DFT results

When the Si PKA in SiGe (space group #216) (4-fold coordinated by Ge, 144 atoms in the cell, 0 K, knock-on direction ≈3° from [111] and 3° from an outward bond vector, Ge atom 2.4 Å ahead and 0.1 Å off that line, one run with recoil energy 15.7 eV) is calculated with PBEsol on r2SCAN geometries (remark: not checked against measurements), the total formation energy of the relaxed residual defects is 5.37 eV.